With DFT (r2SCAN), we obtain for TiCo$_4$Cu (F-43m) (remark: doubtful) a compression modulus of 177 GPa.
Calculations on NiAuAg$_3$In (P-6m2) with PET-OMat-S (machine-learned potential) yield a compression modulus of 99 GPa.